First-principles data

Q: What does HSE06 on r2SCAN geometries give for an In atom (bonded to 6 O at 2.09 to 2.29 Å) in amorphous-phase InGaZnO4 (defect-free, melt-quenched sample 2) (remark: such values missed their lab check, which had only other elements; a learned potential made the glass)?
A: The quadrupole coupling C_Q of ¹¹⁵In is 194 MHz.

Q: What does HSE06-D3(BJ)//r2SCAN+rVV10 give for the reaction [CHO2]* + Ru(tmm)(CO)3 → [CHO2]Ru(tmm)(CO)2* + CO (Ru(tmm)(CO)3 = tricarbonyl(trimethylenemethane)ruthenium) at a full inhibitor layer of HCOOH (bound by HCOOH + OH* → CHO2* + H2O; 1.4 per nm²), less one molecule per cell, on SiOCH model surface of methylated a-SiO2 (2.8 Si-CH3/nm², 1.4 OH/nm²) (1.45 nm² supercell) (remark: not checked against measurements; one patch of a glass that a learned potential made; the slab may have a lower form)?
A: The reaction energy (from the separated reactants to the adsorbed products) is 0.80 eV and the reaction energy (from the separated reactants to the separated products) is 1.02 eV.